1. AlF adsorbed on the Ru (0001) facet: rev-vdW-DF2 (remark: this method missed its lab check) adsorption energy (negative values indicate binding) -2.90 eV, formation energy relative to Al(s), HF(g) and H$_{2}$(g) -2.85 eV
2. the aqueous cleavage of the Sc-O bond of Sc(OH)F(H2O)-OSc(OH)2(H2O) (a cluster model of Sc2O3) by HCl, 3 further explicit waters, etchant at 1 mol/L, its parts already together, a path on which the metal first binds the new group: LC-ωPBE-D3(BJ)/SMD//B3LYP-D4 (remark: this method missed its lab check; the vibrations don't confirm a saddle; includes the metal's uptake of water; the metal may hold too few waters; forms with a further bridge, which can be much lower, were left out) free energy of the Sc–Cl bond-forming transition state TS1 relative to the isolated reactants at 25 °C -75.8 kJ/mol
3. Ta–ligand bond breaking in Ta(N(CH$_{3}$)$_{2}$)3* to form Ta(N(CH$_{3}$)$_{2}$)2* and N(CH$_{3}$)$_{2}$* on the Si-terminated TaSi$_{2}$(10$\bar{1}$2) slab: harmonic transition-state theory on RPBE//rev-vdW-DF2 (remark: the barrier may be too low, as DFT didn't follow the whole path) log₁₀ of the forward rate constant k$_{f}$ (s⁻¹) at 200 °C 9.6, log₁₀ of the forward rate constant k$_{f}$ (s⁻¹) at 300 °C 10.2, log₁₀ of the forward rate constant k$_{f}$ (s⁻¹) at 400 °C 10.7, log10 of the site-normalized backward rate constant in s⁻¹ at unit coverages, 300 °C 6.2
4. diamond cubic elemental silicon, interstitial hafnium (Hf$_{\mathrm{i}}$), charge +1, spin 3/2, about Td symmetry, nucleus: Si with 4 Si at 2.34 to 2.36 Å, 4.54 Å from the atom with the most spin, mean of 12 alike: r²SCAN on HSE06 geometries (remark: the isotropic part lacks core polarization) isotropic ²⁹Si hyperfine parameter A$_{iso}$ -5.22 MHz, axial spin-dipolar term b of the ²⁹Si A-tensor (A∥ = a$_{iso}$ + 2b) -0.09 MHz
5. gaseous TeO2F2, name: difluorodioxotellurium: binary-encounter-Bethe (BEB) theory on Hartree-Fock orbitals with an ωB97M-V threshold (remark: not checked against measurements) total ionization cross section at an incident electron energy of 15 eV 0.124 Å², total ionization cross section at an incident electron energy of 20 eV 1.02 Å², total ionization cross section at an incident electron energy of 30 eV 3.30 Å², total ionization cross section at an incident electron energy of 50 eV 5.83 Å², total ionization cross section at an incident electron energy of 70 eV 6.88 Å², total ionization cross section at an incident electron energy of 100 eV 7.31 Å²
6. tetragonal barium titanium oxide, indium replacing titanium (In$_{\mathrm{Ti}}$): hybrid DFT (HSE06) (remark: the perfect host is probably unstable at 0 K; this charge state isn't settled) r$_{min}$(In–O), charge state q = 0 2.12 Å, indium displacement from the lattice site in the 0 charge state 0.09 Å, r$_{min}$(In–O), charge state q = -1 2.13 Å, indium displacement from the lattice site in the -1 charge state 0.09 Å
7. clean Pt(111), reaction Mo(NMe2)4 → Mo(NMe2)3* + NMe2* (Mo(NMe2)4 = tetrakis(dimethylamido)molybdenum), 1.07 nm² surface unit cell: RPBE//r²SCAN+rVV10 (remark: r2SCAN+rVV10 missed its lab check on barriers; a higher saddle may lie on the way; crowded by its periodic images; its electronic state is in doubt; other bonds change too) activation energy from the adsorbed state 0.44 eV, transition-state energy relative to the separated reactants 0.38 eV
8. the gas-phase dissociation YCl3(NCMe)⁻ → YCl2(NCMe)⁻ (rearranged) + Cl, NCMe: acetonitrile: ωB97M-V//ωB97X-D3(BJ) (remark: not checked against measurements) E$_{diss}$ at 0 K 2.98 eV
9. cubic diamond (carbon), substitutional tellurium atom (Te$_{\mathrm{C}}$), charge +2, defect conc. 1E20 cm-3, w/o free-carrier scattering: r²SCAN + T-matrix and Boltzmann transport (remark: this method missed its lab check on dopants that give free carriers) mean defect-induced phonon scattering rate at 4 THz 9.5 ns⁻¹, mean defect-induced phonon scattering rate at 6 THz 500 ns⁻¹, mean defect-induced phonon scattering rate at 8 THz 310 ns⁻¹, mean defect-induced phonon scattering rate at 12 THz 77 ns⁻¹, mean defect-induced phonon scattering rate at 16 THz 110 ns⁻¹, mean defect-induced phonon scattering rate at 24 THz 110 ns⁻¹
10. amorphous multicomponent oxide with In, Ga and Zn cations in a mole ratio of 1:1:2, Ga atom (bonded to 4 O; 2.66 Å from the defect) at interstitial H (charge +1; as a hydroxyl; nearest metals Ga at 2.5 Å, Zn at 2.6 Å, Zn at 2.6 Å, Ga at 2.7 Å and In at 2.7 Å): LAK on r²SCAN geometries (remark: such values missed their lab check; a learned potential made the glass) gallium-71 quadrupolar coupling C_Q 8.0 MHz
11. α-cristobalite SiO2(101) with 4.9 single silanols per nm², In atom (in Cl3HHfInO2; bonded to 2 O, and to 2 O of the surface) of the adsorbed product of the step In-O-H* + HfCl4 → In-O-HfCl3* + HCl (earlier: InMe3 binds at O-H and loses Me as CH4, then H2O replaces the grafted group's Me with OH, releasing CH4 (twice)), coverage 0.61 per nm²: r²SCAN+rVV10 (remark: the product may have lower forms) smallest bond length d(In–O) 1.99 Å, longest In–O bond 2.00 Å, closest In–O contact distance to the surface 1.99 Å, d$_{max}$(In–O) to the surface 2.24 Å, height relative to the topmost heavy atom of the surface before adsorption 1.0 Å
12. gas-phase dissociation Te(iPr)2 → Te(iPr) + iPr: ωB97M-V//ωB97X-D3(BJ) (remark: not checked against measurements; a structure keeps a stray imaginary mode) bond dissociation energy D_0 2.02 eV
13. Ge-Si cleavage by aqueous HF/HCl in a Ge(SiH$_{3}$)(OH)$_{2}$-SiH$_{3}$ cluster representing SiGe, +3 explicit H2O, [preassociated etchant] = 1 M, direct path, no adduct, not the lowest found: ωB97M-V/C-PCM//B3LYP-D4 (remark: this method missed its lab check; ωB97M-V's barriers for Ge and SiGe are far above those from measured etch rates) activation free energy at 25 °C (largest rise from the reactants or any earlier minimum) 163.1 kJ/mol
14. amorphous WO3 with 4.1 OH per nm² (a model of tungsten's native oxide), carrying the product of Mo(CO)6 → Mo(CO)5* + CO, reaction Mo(CO)5* + H2 → Mo(CO)4(H2)* + CO, 1.46 nm² surface unit cell: rev-vdW-DF2//r²SCAN+rVV10 (remark: not checked against measurements; one patch of a glass that a learned potential made; the precursor's own reaction is doubtful; the reference surface relaxed to a lower form) energy of the adsorbed products relative to the separated reactants 0.82 eV, reaction energy from the separated reactants to the separated products 1.02 eV, desorption energy of the gaseous by-product 0.20 eV
15. clean W(110), reaction MoO2Cl2 → MoO2Cl2* (between the inhibitors) at a full inhibitor layer of butylphosphonic acid (bound by BuPO3H2 → PC4H10O3* + ½ H2; 5.4 per nm²), less one molecule per cell,, supercell area 1.48 nm², p$_{gas}$ = 10 Pa: transition-state theory on r²SCAN+rVV10 (remark: not checked against measurements; from a constrained structure, not a true saddle; the adsorbed precursor is ionized, so this holds only at about one per cell; the inhibitors move aside, over an unknown barrier; the reference layer relaxed to a lower form; the top may be a constrained point on the way into the layer; with estimated vibrations) log10(net TOF / s⁻¹) at 250 °C, without competing reactions 4.2, log10(net TOF / s⁻¹) at 400 °C, without competing reactions 4.0, log10(net TOF / s⁻¹) at 550 °C, without competing reactions 3.6
16. CH$_{2}$CHCHCH$_{2}$* + O* -> CH$_{2}$CHCHCH* + OH* on Rh (111): r²SCAN+rVV10//rev-vdW-DF2 (remark: the same calculation in rev-vdW-DF2 missed its lab check; the slab's lower magnetic state isn't used) transition-state energy relative to the separately adsorbed reactants 1.45 eV
17. clean α-Al$_{2}$O$_{3}$(0001) surface, C atom (bonded to 2 H, C and Zn, and to Al of the surface; C-C 1.54 Å, C-Zn 2.02 Å, C-surface Al 2.31 Å) of intact adsorbed ZnEt2, surface coverage 0.73 nm⁻²: PBEsol ΔSCF on r²SCAN+rVV10 geometries (remark: its lab check passed, but had no case like this; at best metastable, as a reacted form is lower) C 1s XPS binding energy referred to the vacuum level of the surface before adsorption and calibrated to a single measured peak 290.17 eV
18. SnCl(NH$_{2}$)⁻ + Cl dissociation channel of isolated SnCl$_{2}$(NH$_{2}$)⁻: ωB97M-V//ωB97X-D3(BJ) (remark: not checked against measurements) E$_{diss}$ at 0 K 4.50 eV
19. LaRhZn intermetallic in Pnma, #62, relaxed using the r2SCAN functional, b the shortest axis and c the longest: PBEsol + Boltzmann transport with a constant mean free path (remark: the same calculation in r2SCAN missed its lab check; a component's sign depends on the scattering that is assumed; so anisotropic that a polycrystal's value can lie far from the mean) ordinary Hall coefficient R$_{0}$ at 295 K in a weak field parallel to a (negative for electron-like carriers) -7.42 ×10⁻¹⁰ m³/C, ordinary R$_{H}$ at 295 K (H ∥ b, low-field limit, negative if electron-like) -3.64 ×10⁻¹⁰ m³/C, ordinary Hall resistivity per unit field ρ$_{H}$/B at 295 K for weak B along c (negative for electron-like conduction) 0.043 ×10⁻¹⁰ m³/C, direction-averaged ordinary low-field Hall coefficient R$_{H}$ at 295 K (negative for electrons) -3.67 ×10⁻¹⁰ m³/C
20. ordered Sc$_{0.125}$Al$_{0.875}$N in Cm, #8, rhenium replacing scandium (Re$_{\mathrm{Sc}}$), alloy with ordered site occupancies: hybrid DFT (HSE06) q$_{min}$ (lowest stable charge state) -2 e
21. nickel monosilicide (NiSi) in Pnma, #62, unsupported (001) film with a thickness of 1.11 nm, made, 16 atomic layers thick, terminated on each side by Si 0.59 Å above the next Ni plane before relaxation, current in the [010] direction at 300 K: DFT (r2SCAN) (remark: not checked against measurements) ballistic conductance normalised to width 7.51 G₀/nm, ballistic Landauer conductance per cross-sectional area G/A 0.522 ×10¹⁵ S/m², ballistic conductance per unit area normalised by its bulk value 0.922, conductivity ratio σ/σ$_{bulk}$ assuming equal, constant relaxation times 0.674
22. gaseous YCp⁻, anion of: (cyclopentadienyl)yttrium: ωB97M-V//ωB97X-D3(BJ) multiplicity of the electronic ground state 2
23. pair of neutral Ni and La atoms in vacuum, lowest-lying state found, measured from the free-atom dissociation limit: scalar-relativistic CCSD(T) (remark: not checked against measurements) interaction energy ΔE$_{int}$ at 1 Å 142.6 eV, interaction energy ΔE$_{int}$ at 1.3 Å 30.42 eV, interaction energy ΔE$_{int}$ at 1.4 Å 17.43 eV, interaction energy ΔE$_{int}$ at 1.5 Å 9.279 eV, interaction energy ΔE$_{int}$ at 1.6 Å 4.230 eV, interaction energy ΔE$_{int}$ at 1.8 Å -0.625 eV
24. antipolar Pbca phase of Hf$_{0.5}$Zr$_{0.5}$O$_{2}$ with Sc substituted on 6.25% of the cation sites and 1.56% of the O sites vacant for charge compensation, in-plane lattice fixed to the polar phase's (111) plane at -2% biaxial strain, most stable orientation of this phase, one Hf$_{15}$Zr$_{15}$Sc$_{2}$O$_{63}$ special quasirandom structure: r²SCAN+rVV10 Sc effective coordination number 6.3, average length of bonds to Sc 2.123 Å, Hf effective coordination number 6.8, average length of bonds to Hf 2.118 Å, Zr effective coordination number 6.7, average length of bonds to Zr 2.131 Å